crystal & space group & system & theory & strain energy [meV atom⁻¹] & half-trace of the in-plane stress tensor (compression negative) [GPa] \\
\hline
Cs4HgCdTe2 & R-3m & ε_biax = +2% in the (0001) plane & PBE & 2.438 & 0.438 \\